Relaxed structures from a DFT study of Ga on Si's site near the interface of SiO2 on the polar faces of GaN

They can include metastable forms and reference structures, such as a clean host or a free molecule. Learned potentials proposed many of the starting structures, and made any amorphous part.

A periodic cell (Ga79H6N75O73Si33), relaxed in r2SCAN:
266
Lattice="11.4786 0 0 -0.4415 11.4701 0 0.483 -0.349 25.1699" pbc="T T T"
N 8.501 7.265 0.349
Ga 10.488 7.846 0.364
N 2.479 8.843 0.471
N 9.456 4.2 0.668
N 6.329 4.929 0.728
N 3.287 5.739 0.691
N 0.248 6.422 0.713
N 5.511 8.058 0.745
N 10.845 9.711 0.729
N 4.665 11.195 0.732
N 2.006 0.477 0.804
N 1.081 3.459 0.833
N 7.779 10.362 0.839
N 10.388 1.182 0.866
N 7.285 1.951 0.901
N 4.205 2.748 1.001
Ga 8.126 5.49 1.227
Ga 1.942 7.064 1.282
Ga 1.16 10.093 1.302
Ga 9.076 2.454 1.424
Ga 2.827 4.005 1.441
Ga 11.192 4.756 1.378
Ga 5.064 6.21 1.388
Ga 7.343 8.549 1.369
Ga 4.185 9.396 1.359
Ga 6.858 0.156 1.459
Ga 3.779 0.936 1.465
Ga 0.643 1.686 1.468
Ga 5.979 3.229 1.528
Ga 9.534 10.889 1.5
N 8.143 5.533 3.224
N 11.223 4.736 3.328
N 5.059 6.28 3.316
N 1.987 7.072 3.254
N 10.346 7.823 3.31
N 7.279 8.555 3.297
N 4.186 9.349 3.296
N 1.118 10.098 3.265
N 6.843 0.148 3.39
N 3.751 0.923 3.397
N 0.661 1.691 3.394
N 9.037 2.46 3.376
N 5.957 3.223 3.44
N 2.839 4.004 3.371
N 9.496 10.87 3.414
Ga 0.168 6.575 3.873
Ga 8.648 7.295 3.929
Ga 10.821 9.535 3.939
Ga 1.972 0.392 3.988
Ga 10.368 1.189 4.025
Ga 7.284 1.938 4.027
Ga 4.168 2.726 4.02
Ga 1.067 3.49 3.997
Ga 9.45 4.27 3.957
Ga 6.412 5.034 3.978
Ga 3.283 5.799 3.959
Ga 5.513 8.062 3.954
Ga 2.415 8.834 3.952
Ga 7.732 10.329 4.001
Ga 4.632 11.115 4.014
N 1.962 0.403 5.936
N 1.068 3.474 5.933
N 9.436 4.26 5.914
N 6.381 5.024 5.926
N 3.304 5.788 5.9
N 0.208 6.534 5.882
N 8.569 7.289 5.917
N 5.502 8.068 5.912
N 2.42 8.848 5.907
N 10.824 9.596 5.918
N 7.713 10.339 5.947
N 10.358 1.185 5.973
N 7.254 1.938 5.959
N 4.158 2.721 5.961
N 4.622 11.112 5.958
Ga 2.823 4.02 6.548
Ga 11.215 4.76 6.52
Ga 1.968 7.055 6.513
Ga 10.345 7.81 6.515
Ga 6.838 0.148 6.587
Ga 3.721 0.92 6.559
Ga 0.658 1.69 6.583
Ga 9.019 2.471 6.557
Ga 5.939 3.241 6.565
Ga 8.128 5.53 6.604
Ga 5.059 6.289 6.579
Ga 7.268 8.558 6.588
Ga 4.182 9.323 6.586
Ga 1.083 10.097 6.589
Ga 9.493 10.841 6.567
N 1.988 7.063 8.445
N 6.832 0.151 8.536
N 3.708 0.921 8.504
N 8.992 2.455 8.492
N 5.917 3.242 8.511
N 2.795 4.035 8.483
N 11.193 4.738 8.469
N 5.057 6.288 8.539
N 10.32 7.814 8.483
N 9.493 10.835 8.52
N 0.667 1.687 8.553
N 8.096 5.513 8.575
N 7.259 8.569 8.553
N 4.189 9.324 8.554
N 1.081 10.103 8.564
Ga 0.211 6.544 9.005
Ga 10.328 1.179 9.069
Ga 4.117 2.746 9.058
Ga 1.049 3.51 9.143
Ga 9.436 4.224 9.148
Ga 4.608 11.143 9.12
Ga 1.984 0.399 9.212
Ga 7.227 1.955 9.152
Ga 3.28 5.797 9.174
Ga 8.577 7.296 9.203
Ga 5.522 8.041 9.222
Ga 2.399 8.809 9.161
Ga 10.801 9.553 9.21
Ga 7.733 10.35 9.192
Ga 6.322 5 9.251
N 4.043 2.774 10.938
N 0.263 6.54 10.877
N 10.323 1.185 10.977
N 7.177 1.954 11.101
N 9.411 4.19 11.092
N 3.28 5.795 11.091
N 2.427 8.821 11.116
N 7.78 10.372 11.134
N 4.578 11.169 11.079
N 0.984 3.506 11.156
N 8.556 7.273 11.188
N 5.529 8.061 11.242
N 10.829 9.49 11.216
N 1.989 0.417 11.297
N 6.25 4.97 11.267
Ga 0.572 1.677 11.517
Ga 4.187 9.369 11.501
Ga 11.149 4.867 11.614
Ga 6.836 0.156 11.726
Ga 3.81 1.058 11.742
Ga 8.972 2.404 11.728
Ga 5.771 3.125 11.723
Ga 10.392 7.618 11.673
Ga 9.567 10.878 11.748
Ga 2.796 4.034 11.773
Ga 8.061 5.45 11.761
Ga 1.941 7.015 11.79
Ga 7.312 8.621 11.903
Ga 1.106 10.035 11.913
Ga 4.945 6.291 11.981
O 10.653 6.013 13.086
O 4.881 1.974 13.185
H 2.795 3.942 13.293
H 1.716 6.888 13.29
O 10.703 -0.015 13.364
O 6.066 11.126 13.408
O 8.831 1.861 13.45
O 8.182 5.252 13.546
O 7.421 8.88 13.711
O 1.323 9.666 13.66
O 4.691 6.43 13.8
Si 9.596 5.537 14.245
Si 9.659 0.783 14.333
Si 6.938 10.252 14.444
Si 4.9 2.344 14.791
O 5.973 3.582 14.843
O 3.389 10.605 14.929
O 10.094 4.198 14.975
O 2.971 8.024 15.024
Si 2.225 9.458 14.961
O 8.218 11.13 14.962
Si 3.79 6.633 15.13
O 3.432 2.814 15.279
O 2.723 5.39 15.278
O 9.549 6.79 15.271
O 10.466 1.595 15.485
O 5.361 1.105 15.717
O 0.9 3.38 15.671
O 5.892 10.064 15.683
Si 10.803 3.113 15.937
Si 2.411 3.92 15.885
O 7.235 5.831 15.972
Si 4.592 10.993 15.953
Si 6.677 4.293 16.124
O 1.364 9.645 16.305
Si 8.402 6.914 16.39
O 4.624 6.714 16.558
O 8.076 8.49 16.632
O 7.822 3.295 16.664
O 10.321 9.961 16.847
O 5.514 4.376 17.26
O 10.249 3.269 17.477
O 2.571 4 17.468
Si 0.301 9.592 17.489
Si 8.85 9.656 17.467
O 4.086 10.731 17.467
O 7.853 10.909 17.694
Si 5.112 5.842 17.85
O 8.97 6.41 17.817
Si 8.704 3.157 18.025
O 0.263 8.088 18.131
O 0.75 10.684 18.626
O 6.442 6.355 18.664
O 8.384 1.776 18.791
Si 2.566 4.777 18.864
O 3.913 5.689 18.927
Si 4.674 -0.213 18.988
Si 7.8 0.285 18.995
O 1.258 5.724 19.032
Si 7.986 5.918 19.007
O 9.246 9.219 18.991
O 8.242 4.316 19.075
O 6.212 0.239 19.19
O 3.792 1.142 19.154
Si 0.778 7.227 19.405
O 2.593 3.575 19.929
O 2.094 7.985 19.948
O 3.773 10.059 20.016
Si 1.043 -0.257 20.165
Si 3.006 2.051 20.249
O 7.966 11.064 20.34
O 1.605 1.236 20.448
O 8.428 6.637 20.367
Si 9.266 10.112 20.352
O 11.069 7.111 20.529
O 10.514 11.123 20.53
Si 2.638 9.209 20.839
O 1.416 10.218 21.148
Si 9.615 7.359 21.194
O 9.31 8.934 21.447
O 4.038 2.257 21.484
O 3.064 8.474 22.233
O 5.254 0.129 22.444
Si 4.806 1.644 22.749
O 9.419 6.722 22.684
O 11.108 4.49 23.449
O 2.367 5.231 23.424
O 6.076 2.338 23.491
O 4.959 4.608 23.453
O 1.161 0.636 23.589
O 9.861 2.15 23.63
O 8.404 4.362 23.615
O 6.841 6.558 23.601
O 5.114 9.097 23.728
O 7.715 -0.253 23.808
Ga 0.721 5.88 23.826
O 0.209 7.606 23.796
O 7.891 8.65 23.78
Si 3.359 8.788 23.803
O 2.795 10.328 23.821
O 9.815 10.554 23.755
O 3.608 1.472 23.896
O 4.251 7.037 23.884
Si 8.41 7.07 23.854
Si 9.84 3.71 24.013
Ga 6.628 4.065 23.953
Ga 5.508 10.953 23.956
Ga 10.908 0.763 24.071
Si 3.781 5.433 24.083
Si 2.564 0.27 24.218
Si 5.781 7.644 24.198
Si 8.361 10.151 24.241
H 11.308 9.635 24.907
H 7.748 1.566 25.046
H 1.577 3.106 24.979
H 4.707 2.376 25.154

A periodic cell (Ga159H12N150O146Si65, charge +1), relaxed in HSE06:
532
Lattice="11.0371 11.4701 0 -11.9201 11.4701 0 0.483 -0.349 25.1699" pbc="T T T"
N -9.163 8.865 0.431
N -2.976 7.227 0.502
N -3.476 18.711 0.505
N -2.075 4.193 0.623
N 2.419 8.855 0.599
N -6.87 11.123 0.6
N 3.199 5.714 0.678
N -6.04 8.021 0.681
N 4.618 11.175 0.726
N -2.531 15.686 0.696
N -5.672 16.356 0.741
N 5.833 16.367 0.724
N 2.797 17.225 0.72
N -0.313 17.968 0.724
N 1.011 3.477 0.825
N 0.145 6.601 0.762
N 5.434 8.019 0.761
N -0.719 9.61 0.821
N -3.732 10.362 0.833
N -10.022 11.948 0.847
N 1.492 11.967 0.826
N 0.587 14.962 0.849
N -1.201 21.043 0.843
N -1.156 1.173 0.923
N 7.716 10.361 0.886
N -1.588 12.693 0.895
N -4.708 13.407 0.892
N 6.777 13.414 0.924
N -7.798 14.191 0.962
N 3.692 14.219 1.014
Ga -3.443 5.454 1.24
Ga -7.389 9.355 1.211
Ga -0.355 4.75 1.316
Ga 1.962 7.114 1.314
Ga -1.257 7.832 1.321
Ga -4.268 8.564 1.322
Ga -10.437 10.1 1.323
Ga 1.098 10.114 1.287
Ga -3.904 16.921 1.268
Ga 1.451 18.548 1.269
Ga -1.654 19.215 1.264
Ga -2.478 2.438 1.438
Ga 2.771 3.982 1.436
Ga 4.997 6.187 1.386
Ga 7.218 8.553 1.388
Ga 4.129 9.389 1.361
Ga -5.143 11.592 1.38
Ga -8.189 12.353 1.359
Ga 3.28 12.396 1.443
Ga -2.927 13.927 1.429
Ga -0.784 16.225 1.366
Ga 4.575 17.685 1.367
Ga 0.568 1.703 1.51
Ga -1.996 10.927 1.481
Ga 9.462 10.882 1.526
Ga 6.347 11.621 1.475
Ga 0.15 13.186 1.483
Ga -6.029 14.657 1.527
Ga 5.459 14.684 1.534
Ga 2.335 15.491 1.453
N -3.4 5.515 3.231
N -7.378 9.329 3.21
N 1.465 18.534 3.248
N -1.664 19.256 3.249
N -0.317 4.765 3.263
N -6.479 6.27 3.305
N 4.984 6.264 3.317
N 1.913 7.055 3.275
N -1.222 7.811 3.276
N 7.202 8.548 3.32
N -4.277 8.551 3.27
N 4.128 9.342 3.313
N -10.449 10.085 3.281
N 1.041 10.095 3.276
N -5.158 11.602 3.336
N -8.235 12.369 3.33
N -0.767 16.208 3.319
N -3.859 16.983 3.253
N 0.59 1.696 3.421
N -2.505 2.463 3.384
N 2.773 3.989 3.359
N -2.049 10.868 3.404
N 9.426 10.855 3.44
N 6.334 11.614 3.405
N 3.249 12.382 3.391
N 0.154 13.164 3.409
N -2.962 13.926 3.38
N -6.046 14.671 3.434
N 5.444 14.683 3.446
N 2.333 15.47 3.382
Ga 0.129 6.551 3.918
Ga -2.97 7.279 3.945
Ga -6.055 8.064 3.918
Ga -9.12 8.83 3.931
Ga -0.311 18.004 3.908
Ga -1.18 1.184 4.035
Ga 1.004 3.496 3.986
Ga -2.088 4.268 3.953
Ga -5.147 5.019 3.979
Ga 3.222 5.774 3.97
Ga 5.431 8.049 3.969
Ga 2.355 8.842 3.953
Ga -0.715 9.582 3.956
Ga -3.828 10.331 3.965
Ga 7.651 10.326 4.016
Ga -6.923 11.088 3.956
Ga 4.563 11.11 4.022
Ga -10 11.859 3.97
Ga 1.471 11.864 3.985
Ga -1.62 12.662 4.017
Ga -4.718 13.381 4.005
Ga 6.77 13.405 4.032
Ga -7.829 14.156 4.003
Ga 3.655 14.181 4.024
Ga 0.565 14.958 4
Ga -2.539 15.725 3.962
Ga -5.598 16.474 3.985
Ga 2.785 17.262 3.952
Ga -3.399 18.737 3.959
Ga -1.165 21.018 3.959
N 0.998 3.478 5.913
N -2.094 4.261 5.899
N -5.162 5.018 5.922
N 3.235 5.769 5.904
N 0.133 6.532 5.876
N -2.968 7.286 5.898
N -6.046 8.061 5.887
N 5.435 8.05 5.924
N -9.122 8.838 5.889
N 2.356 8.839 5.908
N -0.721 9.573 5.903
N -3.834 10.332 5.916
N -6.927 11.097 5.916
N -10.021 11.861 5.917
N 1.458 11.863 5.932
N -4.74 13.393 5.938
N -7.84 14.172 5.947
N 0.561 14.943 5.928
N -2.544 15.725 5.91
N -5.61 16.479 5.926
N 2.795 17.248 5.894
N -0.307 18.001 5.877
N -3.406 18.752 5.913
N -1.164 21.033 5.906
N -1.186 1.174 5.974
N 7.644 10.329 5.955
N 4.557 11.105 5.966
N -1.627 12.646 5.962
N 6.746 13.403 5.959
N 3.646 14.181 5.966
Ga -2.526 2.469 6.543
Ga -0.324 4.744 6.536
Ga 1.913 7.048 6.513
Ga -1.203 7.806 6.536
Ga -2.058 10.833 6.544
Ga -2.975 13.931 6.534
Ga -0.768 16.211 6.532
Ga 1.47 18.519 6.508
Ga -1.64 19.266 6.546
Ga 0.602 1.685 6.566
Ga 2.753 4 6.558
Ga -3.416 5.52 6.593
Ga -6.487 6.284 6.57
Ga 4.991 6.272 6.588
Ga 7.198 8.55 6.592
Ga -4.286 8.558 6.567
Ga -7.36 9.318 6.569
Ga 4.12 9.318 6.592
Ga -10.455 10.089 6.578
Ga 1.022 10.093 6.589
Ga 9.428 10.827 6.558
Ga -5.158 11.605 6.56
Ga 6.328 11.615 6.59
Ga -8.263 12.369 6.552
Ga 3.212 12.38 6.571
Ga 0.156 13.155 6.572
Ga -6.057 14.692 6.554
Ga 5.426 14.705 6.564
Ga 2.312 15.481 6.559
Ga -3.861 16.983 6.599
N 1.93 7.048 8.435
N 1.487 18.522 8.433
N 0.612 1.675 8.519
N 2.718 4.012 8.492
N -0.334 4.721 8.472
N 4.992 6.272 8.542
N -1.213 7.802 8.485
N -4.279 8.56 8.528
N 7.202 8.558 8.548
N -7.349 9.317 8.54
N -2.042 10.816 8.489
N 9.442 10.815 8.501
N -5.153 11.61 8.512
N 6.33 11.616 8.537
N -8.276 12.374 8.498
N 3.202 12.378 8.515
N 0.167 13.144 8.525
N -2.996 13.928 8.459
N 8.487 13.932 8.465
N -6.074 14.702 8.497
N 5.407 14.708 8.505
N 2.276 15.489 8.496
N -0.779 16.19 8.473
N 4.55 17.748 8.53
N -1.653 19.272 8.495
N 0.578 21.567 8.55
N -3.442 5.513 8.551
N 4.131 9.317 8.559
N 1.019 10.096 8.558
N -3.886 16.98 8.557
Ga 0.16 6.526 9.003
Ga -1.65 12.647 9.013
Ga 9.833 12.649 9.016
Ga -0.28 17.993 9.007
Ga -2.102 4.227 9.131
Ga 2.336 8.797 9.147
Ga -6.93 11.135 9.114
Ga 4.548 11.138 9.128
Ga -4.753 13.419 9.121
Ga 6.727 13.428 9.133
Ga -7.869 14.2 9.056
Ga 3.609 14.207 9.059
Ga -2.546 15.692 9.131
Ga 1.895 20.271 9.143
Ga 0.978 3.465 9.188
Ga 3.216 5.773 9.178
Ga -2.965 7.288 9.194
Ga -6.015 8.029 9.202
Ga 5.464 8.025 9.215
Ga -0.732 9.548 9.205
Ga -3.803 10.345 9.16
Ga 7.681 10.345 9.171
Ga -10.009 11.869 9.227
Ga 1.467 11.871 9.233
Ga 0.535 14.936 9.187
Ga -5.654 16.455 9.244
Ga 5.824 16.463 9.242
Ga 2.776 17.25 9.176
Ga -3.403 18.753 9.202
Ga -1.167 21.016 9.212
N 0.219 6.524 10.867
N -1.686 12.656 10.888
N 9.793 12.659 10.889
N -7.935 14.231 10.937
N 3.542 14.234 10.937
N -0.223 17.991 10.872
N -2.123 4.21 11.065
N 3.226 5.767 11.096
N 2.376 8.8 11.091
N -3.739 10.37 11.105
N 7.744 10.372 11.113
N -6.947 11.154 11.088
N 4.531 11.155 11.103
N -4.797 13.425 11.066
N 6.681 13.434 11.077
N -2.566 15.675 11.068
N 2.784 17.242 11.097
N 1.933 20.277 11.09
N 0.895 3.434 11.206
N -2.972 7.271 11.167
N -5.997 8.053 11.218
N 5.482 8.051 11.229
N -0.695 9.487 11.233
N 0.452 14.903 11.205
N -3.409 18.74 11.174
N -1.129 20.958 11.245
N -9.991 11.878 11.283
N 1.485 11.877 11.288
N -5.707 16.427 11.253
N 5.769 16.433 11.252
Ga -7.348 9.347 11.464
Ga 4.129 9.346 11.47
Ga -0.378 4.849 11.606
Ga -0.821 16.315 11.61
Ga 0.435 1.577 11.697
Ga -1.135 7.6 11.666
Ga -1.944 10.909 11.672
Ga 9.54 10.911 11.673
Ga -5.125 11.63 11.685
Ga 6.357 11.634 11.686
Ga -8.17 12.519 11.723
Ga 3.304 12.524 11.733
Ga -0.008 13.047 11.691
Ga -3.002 13.883 11.656
Ga 8.479 13.889 11.66
Ga -6.201 14.588 11.71
Ga 5.271 14.595 11.714
Ga -1.573 19.068 11.671
Ga 2.716 4.001 11.781
Ga -3.463 5.452 11.764
Ga 1.893 6.999 11.78
Ga 2.273 15.473 11.78
Ga -3.903 16.92 11.768
Ga 1.451 18.474 11.78
Ga -4.211 8.621 11.871
Ga 7.272 8.62 11.875
Ga 1.086 10.03 11.908
Ga 0.652 21.505 11.924
Ga 4.907 6.268 11.965
Ga 4.464 17.744 11.965
O -0.868 6.051 13.053
O -1.303 17.506 13.064
O -0.991 11.785 13.179
O 10.511 11.803 13.175
O -7.031 13.504 13.182
O 4.406 13.517 13.188
H 2.731 3.933 13.309
H 1.674 6.906 13.291
H 2.285 15.402 13.308
H 1.226 18.411 13.292
O -5.311 11.274 13.415
O 6.197 11.305 13.421
O -3.004 13.445 13.413
O 8.495 13.46 13.418
O -3.303 5.283 13.551
O 1.419 9.701 13.647
O -3.75 16.785 13.557
O -4.083 8.931 13.663
O 7.409 8.942 13.662
O -10.034 9.752 13.671
O 4.754 6.381 13.789
O 4.315 17.868 13.79
Si -1.89 5.575 14.239
Si -2.127 12.384 14.242
Si 9.372 12.396 14.24
Si -2.332 17.039 14.249
Si -4.434 10.343 14.381
Si 7.067 10.356 14.377
O -3.023 11.118 14.733
O 8.487 11.12 14.726
Si -6.972 13.863 14.789
Si 4.469 13.881 14.794
Si 2.329 9.448 14.933
O 3.512 10.576 14.9
O -5.884 15.08 14.884
O 5.566 15.091 14.871
O -1.335 4.255 14.96
O 3.09 8.025 14.963
Si -9.132 9.481 14.962
O -7.963 10.616 14.973
O -1.815 15.701 14.965
O 2.663 19.526 14.953
Si 3.897 6.638 15.133
Si 3.441 18.122 15.125
O 2.809 5.43 15.337
O -1.91 6.819 15.272
O -8.439 14.326 15.278
O 3.023 14.363 15.328
O 2.333 16.927 15.285
O -2.317 18.268 15.301
O -0.92 1.673 15.46
O -1.376 13.132 15.46
O 0.961 3.47 15.682
O -5.406 10.211 15.683
O 6.081 10.222 15.667
O -6.506 12.639 15.72
O 4.935 12.632 15.688
O 0.497 14.946 15.671
Si -0.607 3.194 15.928
Si 2.483 3.957 15.912
Si 4.702 11.041 15.904
Si -1.067 14.652 15.933
Si 2.003 15.476 15.914
O -4.179 5.833 16.012
Si -6.76 11.055 15.969
O -4.571 17.269 16.048
Si -5.169 15.746 16.18
Si 6.287 15.772 16.154
O 1.445 9.561 16.268
O 1.053 21.051 16.319
Si -3.027 6.926 16.422
O 4.761 6.741 16.543
Si -3.43 18.376 16.454
O -6.761 6.732 16.556
O -3.372 8.495 16.658
O 8.153 8.482 16.67
O -4.051 14.725 16.726
O 7.437 14.773 16.677
O -1.098 9.896 16.782
O -1.46 21.306 16.854
O -6.325 15.871 17.311
O 5.148 15.874 17.305
Si 0.357 9.541 17.43
O 4.195 10.762 17.406
O -1.161 3.334 17.462
O 2.651 3.982 17.497
Si -2.55 9.647 17.461
Si 8.983 9.62 17.484
O -7.24 10.791 17.489
O -1.605 14.789 17.473
O 2.122 15.598 17.496
Si 0.008 21.048 17.518
O -3.481 10.949 17.688
O 8.07 10.94 17.657
O -2.433 6.433 17.842
Si 5.226 5.887 17.861
Si 4.771 17.354 17.869
O -2.851 17.911 17.89
Si -2.695 3.185 18.021
O 0.263 8.048 18.109
Si -3.128 14.637 18.062
O 0.059 19.625 18.312
O 0.788 10.685 18.506
O -10.644 10.781 18.552
O -4.934 6.382 18.704
O 6.549 6.376 18.713
O -3.369 13.255 18.847
O 8.079 13.266 18.778
Si 2.689 4.795 18.869
O 3.997 5.753 18.9
Si 4.379 11.285 18.919
Si 7.512 11.768 18.947
Si 2.234 16.3 18.924
O 3.574 17.221 18.943
O 1.355 5.706 19.049
Si -3.395 5.93 19.042
O -2.146 9.202 18.974
O 9.343 9.195 19.013
Si -7.086 11.286 19.019
Si -3.971 11.767 19.011
O -3.155 4.327 19.085
O 5.925 11.712 19.091
O 3.517 12.646 19.122
O -3.59 15.797 19.108
Si -3.831 17.401 19.076
O -5.559 11.766 19.195
O 0.961 17.253 19.231
O -8.001 12.608 19.252
Si 0.888 7.227 19.358
Si 0.508 18.759 19.607
O 2.213 8.045 19.726
O 3.931 10.078 19.911
O 2.334 15.055 19.928
O 2.796 3.63 19.969
O -7.504 10.044 20.003
Si 0.701 11.219 20.042
Si -10.779 11.298 20.085
Si 2.679 13.509 20.211
O 1.607 1.359 20.331
Si -2.085 10.089 20.332
O -3.391 11.031 20.343
O 8.094 11.09 20.307
O 1.253 12.718 20.301
Si -8.843 13.543 20.278
O 1.797 19.483 20.258
O -2.88 6.585 20.423
Si 9.367 10.11 20.353
O -0.851 11.114 20.47
O 10.644 11.083 20.526
O -3.364 18.061 20.47
O -0.211 7.075 20.605
Si 2.78 9.217 20.689
O -0.743 18.642 20.661
Si -8.641 9.35 20.94
O 1.547 10.227 20.978
O -9.851 10.413 21.062
Si -1.699 7.328 21.23
Si -2.215 18.854 21.288
O -1.973 8.907 21.422
O 3.625 13.634 21.516
O -2.558 20.429 21.475
O -7.958 13.654 21.628
O 3.168 8.422 22.013
O -6.601 11.501 22.367
O -8.235 8.921 22.466
O 4.788 11.495 22.484
O -1.765 6.705 22.772
Si -7.109 12.952 22.79
Si 4.389 13.023 22.779
O -2.327 18.308 22.84
O -0.434 4.123 23.266
O 2.403 5.062 23.342
Ga 0.689 5.433 23.382
O -5.689 8.952 23.405
O 4.949 4.512 23.475
O 5.684 13.713 23.483
O 4.467 15.908 23.517
O -0.882 16.136 23.525
O 0.676 19.145 23.529
O -3.115 4.346 23.567
O -5.899 13.721 23.557
O -2.097 13.741 23.616
O -3.558 15.922 23.646
O 1.901 16.55 23.566
O -1.88 2.024 23.725
O -4.427 6.572 23.659
O 6.896 6.588 23.65
O 5.241 9.048 23.701
O 2.23 10.332 23.734
O 0.708 12.574 23.71
O 1.075 1.168 23.752
O -3.069 8.648 23.794
Ga 3.21 8.812 23.755
Ga -5.858 10.691 23.777
O -1.546 10.675 23.828
O -4.116 11.221 23.805
O 7.324 11.201 23.822
O 3.902 18.365 23.792
Si 1.853 20.185 23.782
O 4.268 6.924 23.864
Si -2.874 7.072 23.921
O 8.033 8.641 23.854
O -9.818 10.218 23.873
O 9.877 10.54 23.865
Ga 5.57 10.856 23.947
O -8.265 12.568 23.93
Ga 6.161 15.461 23.944
Ga 0.337 17.394 23.932
Si -1.774 3.588 23.995
O 3.229 12.858 23.952
Si -2.117 15.277 24.043
Ga -5.308 15.462 23.96
Si -3.458 18.539 23.953
Ga -0.647 0.789 24.125
Si 3.79 5.375 24.068
Si -5.686 7.552 24.081
Ga -1.031 12.384 24.088
Si 3.354 16.86 24.094
Si 5.732 7.595 24.196
Si -3.004 10.18 24.237
Si 2.009 11.819 24.221
Si 8.395 10.142 24.293
Si -9.614 11.763 24.261
O 0.455 6.777 24.564
H 1.507 2.99 24.983
H -0.316 9.354 24.975
H -4.252 13.02 25.038
H 1.1 14.567 24.998
H -0.783 20.813 24.999
H 7.244 13.016 25.071
H -7.231 13.849 25.118
H 4.171 13.842 25.166
